We ran r²SCAN on a disordered solid solution of Sc2Ge1.3Si0.7O7 in #12 and found that its volume is 12.1 A^3/atom.

We ran r2SCAN with HSE06 band edges on P on Si's site in orthorhombic Ca2Si in Pnma (remark: further charges may be stable) and found that its (+/0) level relative to the valence band maximum is 0.70 eV and its (+/0) level's depth below the conduction band minimum is 0.01 eV.

When interstitial K (K_i) diffusion in zinc selenide (ZnSe) (q = +1) is calculated with HSE (remark: this method missed its lab check), the migration barrier in all three dimensions is 0.67 eV.

When a (010)-oriented TiMnSi2 surface in #55 (2 Mn termination above 2 Ti) is calculated with r²SCAN, the work function Φ is 3.77 eV.